DFT results

With DFT (r2SCAN), we obtain for Be on In's site next to O on P's site in zinc-blende InP (F-43m) (charge +2) (remark: such values missed their lab check, which had only other elements; one k-point can split like atoms by about 0.3 eV) an initial-state P 2p core-level binding energy shift relative to the pristine crystal for an atom 2.7 Å from the defect center of 1.49 eV, an initial-state EB(defective) − EB(pristine) for P 2p, averaged over 2 atoms 2.9 Å from the defect center of 0.12 eV, an initial-state EB(defective) − EB(pristine) for In 3d, averaged over 2 atoms 4.0 Å from the defect center of 1.11 eV, an initial-state ΔEB(In 3d) w.r.t. perfect crystal (avg. of 2 atoms at r = 4.1 Å from defect center, lower-valued of 2 site types at this r) of 0.23 eV, an In 3d BE shift vs. defect-free bulk in the initial-state approximation (single atom 4.1 Å from the defect centre, higher-valued of 2 environments at this distance) of 0.45 eV and an initial-state In 3d core-level binding energy shift relative to the pristine crystal for an atom 4.3 Å from the defect center of 1.09 eV.
With DFT (r2SCAN), we obtain for an iridium-on-gallium substitution in gallium phosphide (q = +2) (remark: such values missed their lab check, which had only other elements; one k-point can split like atoms by about 0.3 eV) an initial-state EB(defective) − EB(pristine) for P 2p, averaged over 4 atoms 2.3 Å from the defect center of 1.27 eV and an initial-state EB(defective) − EB(pristine) for Ga 2p, averaged over 11 atoms 3.9 Å from the defect center of 0.57 eV.